Task: estimate the r2SCAN meta-GGA result for carbon on the nitrogen site in In3NAsSb (#44) (1 in 5).
Answer: lattice parameter along the a axis 4.047 Å, unit-cell parameter b 4.169 Å, c 18.07 Å, average of the 4 shortest interatomic distances from the doping site 2.279 Å and ΔV_atom/V_atom 0.227 %

Q: What does r2SCAN meta-GGA give for Rh2ZnSn4 (R-3m)?
A: The lattice parameter along the a axis is 4.334 Å and the c is 26.85 Å.

Q: What does r2SCAN meta-GGA give for VPd2Zn (#123)?
A: The lattice parameter along the a axis is 2.745 Å and the c is 7.379 Å.

Q: What does DFT (PBEsol) give for copper on the silver site (site 1 of 4) in AgCl (silver chloride) (#160) (1 in 16)?
A: The lattice parameter along the a axis is 4.132 Å, the c is 40.48 Å, the average of the 4 shortest interatomic distances from the doping site is 2.298 Å and the ΔV_atom/V_atom is -2.193 %.

Task: estimate the r2SCAN meta-GGA result for carbon on the boron site (10-fold site) in Mo5B3 (#69) (1 in 12).
Answer: lattice parameter along the a axis 8.291 Å, unit-cell parameter b 8.295 Å, c 10.88 Å, average of the 10 shortest interatomic distances from the doping site 2.504 Å and ΔV_atom/V_atom -0.447 %

Q: What does r²SCAN+D3(BJ) give for phosphorus on the sulfur site (site 4 of 4) in ordered PtS0.8Se0.6Te0.6 (#1) (1 in 8)?
A: The lattice parameter along the a axis is 3.760 Å, the unit-cell parameter b is 6.342 Å, the c is 13.99 Å, the average of the 3 shortest interatomic distances from the doping site is 2.435 Å and the ΔV_atom/V_atom is -1.584 %.

Task: estimate the r2SCAN meta-GGA result for Zr substituting for La in LaRh2Cu4 (I4/mmm) (1 in 4).
Answer: lattice parameter along the a axis 6.343 Å, c 5.153 Å, average of the 20 shortest interatomic distances from the doping site 3.110 Å and ΔV_atom/V_atom -2.217 %

Q: What does r2SCAN meta-GGA give for Pb3CdSeTe3 (#38)?
A: The lattice parameter along the a axis is 4.438 Å, the unit-cell parameter b is 8.904 Å and the c is 13.06 Å.

Task: estimate the r2SCAN meta-GGA result for Fe substituting for Al in MgAl2O4 spinel (Fd-3m) (1 in 16).
Answer: lattice parameter along the a axis 8.101 Å, average of the 6 shortest interatomic distances from the doping site 2.014 Å and ΔV_atom/V_atom 0.870 %

Q: What does r2SCAN meta-GGA give for Cl substituting for S (site 2 of 3) in Sc5GeS5 (C2/m) (1 in 20)?
A: The lattice parameter along the a axis is 11.77 Å, the unit-cell parameter b is 5.263 Å, the c is 7.431 Å, the average of the 5 shortest interatomic distances from the doping site is 2.741 Å and the ΔV_atom/V_atom is 0.193 %.

Task: estimate the r2SCAN meta-GGA result for LaNi4In6 (#121).
Answer: lattice parameter along the a axis 6.724 Å, c 9.520 Å, D_calc 8.199 g/cm³, mean nearest-neighbour (NN) spacing 2.642 Å and separation of the closest pair of atoms 2.570 Å

Q: What does r2SCAN meta-GGA give for Cl substituting for Te in MgPd5Te (P4/mmm) (1 in 4)?
A: The lattice parameter along the a axis is 4.011 Å, the c is 7.325 Å, the average of the 8 shortest interatomic distances from the doping site is 2.659 Å and the ΔV_atom/V_atom is -0.776 %.